DFT (LDA) run on SnSTe, 2D sheet finished: DOS within ~0.2 eV of EF = 0.395 states/eV per atom
PBE+D3(BJ) run on NbS2, 2D sheet finished: DOS within ~0.2 eV of EF = 0.858 states/eV per atom
LDA (VWN) run on InYCl2, 2D sheet, 2L, θ = 180°, Cl atop Cl finished: DOS within ~0.2 eV of EF = 0.984 states/eV per atom
PBE+D3(BJ) run on TaS2, 2D sheet finished: DOS within ~0.2 eV of EF = 0.743 states/eV per atom
SCC-DFTB (tight binding) run on Si, 2D sheet, bilayer, parallel stacking, Si over Si finished: DOS within ~0.2 eV of EF = 0.090 states/eV per atom
PBE+D3(BJ) run on TiSeTe, 2D sheet, two monolayers in the same orientation, selenium above tellurium finished: DOS within ~0.2 eV of EF = 0.436 states/eV per atom, interlayer binding energy of the bilayer = 0.357 J m⁻²
DFT (LDA) run on NbSSe, 2D sheet, two stacked monolayers, same orientation, selenium over hollow sites finished: DOS within ~0.2 eV of EF = 0.877 states/eV per atom, interlayer binding energy of the bilayer = 0.305 J m⁻²
rev-vdW-DF2 run on Ti2Te2P, sheet finished: DOS within ~0.2 eV of EF = 0.486 states/eV per atom